First-principles data

P2S7 in P2_1/c, #14 | r2SCAN and r2SCAN+rVV10 | largest ωLO among the polar modes 706 cm^-1
NiO4PtZn in Imma, #74 | r2SCAN+U and HSE06 | largest ωLO among the polar modes 675 cm^-1
SrAgTeF in P4/nmm | r²SCAN | largest ωLO among the polar modes 340 cm^-1
GaMgRhTi in F-43m, #216 | r²SCAN | largest ωLO among the polar modes 342 cm^-1
marcasite-type OsP2 in Pnnm | r²SCAN | largest ωLO among the polar modes 421 cm^-1
GeSr2 in Fm-3m, #225 | r²SCAN | largest ωLO among the polar modes 162 cm^-1
AlCl4Ga in Pnna, #52 | r2SCAN and r2SCAN+rVV10 | largest ωLO among the polar modes 530 cm^-1
As4Ga2SiZn in I-42m, #121 | r²SCAN | largest ωLO among the polar modes 392 cm^-1
S3Sc2 in P-1, #2 | r²SCAN | largest ωLO among the polar modes 406 cm^-1
GaMoO6Sc in P4_2nm, #102 | r²SCAN | largest ωLO among the polar modes 823 cm^-1
Y2Mo4O15 in P21/c | r²SCAN | largest ωLO among the polar modes 999 cm^-1
Tl6SI4 in P4/mnc | r2SCAN and r2SCAN+rVV10 | largest ωLO among the polar modes 203 cm^-1